Computed values

formula  symmetry  case  method  remark  result  experimental value
ilmenite-type ZnGeO3  R-3  Cu substituting for Zn, 1 in 8  r²SCAN  -  total magnetization of the cell 0.999 μ_B; largest atomic spin magnetic moment 0.672 μ_B  -
Cd$_{5}$SeTe$_{4}$ (010) surface  Imm2  11.3 Å thick  PBEsol  -  conduction band minimum below the vacuum level 4.12 eV  -
AlTi$_{2}$HfN  Cmcm  -  HSE06  -  near-Fermi-level density of states (DOS, window half-width ≈ 0.4 eV) 0.388 states/eV per atom  -
Au3Cu  P63/mmc  (10-10) surface, 9.7 Å film  PBEsol  -  calculated bandgap 0.00 eV  bulk Au3Cu (ordered L1_2, Pm-3m): band gap 0 eV (metallic, no gap)
Cd3SSeTe(010) surface  #9  3.8 Å film  r²SCAN  -  valence band maximum below the vacuum level 5.77 eV  -
NiPd$_{2}$Sb$_{6}$ (11$\bar{2}$0) surface  P$\bar{3}$1m  13.2 Å thick  PBEsol  -  near-Fermi-level density of states (DOS, window half-width ≈ 0.2 eV) 0.425 states/eV per atom  -
Co$_{3}$CeB$_{2}$  P6/mmm  Va$_{Ce}^{0}$ defect, 36-site supercell  N12  -  near-Fermi-level density of states (DOS, window half-width ≈ 0.4 eV) 1.000 states/eV per atom  -
CuPd$_{7}$P$_{2}$ (100) surface  I4/mmm  7.8 Å thick  BEEF-vdW  -  work function 4.90 eV  -
Hf2TaSe3Te3  Cm  sheet, 1 layer  HSE06+D3(BJ)  doubtful: it includes the strain energy of another functional's geometry  formation energy from the elements -0.82 eV/atom  -
PdNb$_{8}$ (001) surface  Fmmm  6.9 Å thick  HSE06  -  work function 4.68 eV  -
Hf6VAs2  P-62m  (10-10) surface, 12.7 Å film  HSE06  -  calculated bandgap 0.00 eV  -
Ni$_{2}$ScP$_{2}$ (100) surface  I4/mmm  7.4 Å thick  vdW-DF  -  work function 4.00 eV  -
Ti$_{2}$ZrO$_{6}$  C2  -  GW (G0W0 from r2SCAN)  -  calculated largest gap near E$_{F}$ 6.491 eV; calculated HOMO-LUMO energy gap ΔE$_{HL}$ 6.491 eV  -
Mo$_{7}$V  R$\bar{3}$m  -  r²SCAN  -  lattice constant a 8.845 Å; unit cell dimension c 10.85 Å  -
NiCo$_{4}$ (110) surface  I4/m  11.6 Å thick  PBEsol  -  surface energy 3.09 J/m²  -
Zn$_{3}$Mg$_{2}$Se$_{2}$Te$_{3}$ (11$\bar{2}$0) surface  R3m  6.4 Å thick  HISS+SOC  -  valence band maximum below the vacuum level 6.05 eV  -